First-principles data

| Formula | Symmetry | Case | Theory | Remark | Spin polarization near the Fermi level [%] |
|---|---|---|---|---|---|
| chromium phosphide | I41md | lattice fixed to that of VP | revTPSS | doubtful | 16.02 |